An O atom (bonded to 1 In, 1 Ga and 1 Zn at 1.86 to 2.06 Å) in amorphous InGaZnO4 (cooled at 270 K/ps) (defect-free, quenched sample 7) was studied in HSE06 on r2SCAN geometries (remark: such values missed their lab check; a learned potential made the glass), where its quadrupole coupling C_Q of ¹⁷O equals 3.60 MHz.